compound & symmetry & system & functional & remark & result \\
\hline
(112̄0) C1 Ge5 Si2 surface & P3m1 & 7.5 Å film & DFT-PBE & - & ionization potential 4.46 eV \\
2H-MoS₂ & - & iron on the molybdenum site (Fe_Mo), under +0.75% of biaxial strain in the (0001) plane, 1 in 8 & DFT-HSE06 & - & theoretical electronic gap between occupied and empty levels 0.158 eV; cell spin magnetic moment 2 Bohr magnetons; highest spin magnetic moment among all atomic sites 3.023 Bohr magnetons \\
(101̄1) α-quartz GeO₂ surface & - & 10.5 Å film & HSE06@PBE & - & ionization potential 8.96 eV \\
(010) C1 Hf1 N2 Zr2 surface & Imm2 & 4.6 Å film & DFT-PBEsol & - & γ_surf 1.82 J/m^2 \\
Hf3 S4 Se4 Ti1 & P3m1 & neutral selenium vacancy (V_Se) (site 1 of 4), 48-atom cell & DFT-r2SCAN & doubtful: the moment doesn't fit the electron count, so bands are partly filled on this k-mesh & cell spin magnetic moment 1.352 Bohr magnetons; highest spin magnetic moment among all atomic sites 0.122 Bohr magnetons \\
(100) Hg1 Mg3 O6 Zn2 surface & C2 & 14.7 Å film & PBE+U+D3(BJ) & - & ionization potential 6.02 eV \\
(112̄0) Ru1 Ta1 surface & R3̄m & 4.4 Å film & DFT-PBEsol & - & γ_surf 2.68 J/m^2 \\
C5 Hf2 Si3 & P3m1 & neutral hafnium vacancy (V_Hf) (site 1 of 2), 30-atom cell, from the pure elements & SevenNet-0 (machine-learned potential) & - & E_f 8.06 eV \\
Al4 S1 Se2 Te1 & P3m1 & germanium on the aluminum site (Ge_Al) (site 4 of 4), under +0.75% of biaxial strain in the (0001) plane (on the ordered crystal's own axes), 1 in 16 & PBEsol+D3(BJ) & doubtful: the moment doesn't fit the electron count, so bands are partly filled on this k-mesh & cell spin magnetic moment 0.771 Bohr magnetons; highest spin magnetic moment among all atomic sites 0.075 Bohr magnetons \\
Hf1 O9 Sr3 Ta2 & Cmmm & - & MACE-MPA-0 (machine-learned potential) & - & volume per atom 13.7 Å^3/atom \\
O6 Ru1 Sn1 Sr2 & I4/m & - & SevenNet-0 (machine-learned potential) & not the ground state & volume per atom 13.3 Å^3/atom \\
In & - & (100) thin film, about 8 Å thick, with Ag for the outermost In & DFT-PBEsol & - & ⟨dNN⟩ 2.795 Å; thickness t measured between outermost atomic centres 5.506 Å; minimum distance d_min from a substitution site to any atom in the rest of the slab 2.753 Å \\
Ge3Si3N8 & P31c & Al substituting for Si, 1 in 6 & PBE+D3(BJ) & - & theoretical maximum gap around the Fermi energy 3.229 eV; theoretical electronic gap between occupied and empty levels 0.000 eV \\
TiCoNiSi6 & I4mm & - & PET-OMat-S (machine-learned potential) & - & bulk elastic modulus 138 GPa \\
(110) Al1 Ru2 Ta1 surface & P4/mmm & 8.8 Å film & DFT-PBEsol & - & vacuum work function 4.92 eV \\
Pb4 S1 Se3 & Pm3̄m & - & PET-OMAD-S (machine-learned potential) & - & volume per atom 27.8 Å^3/atom \\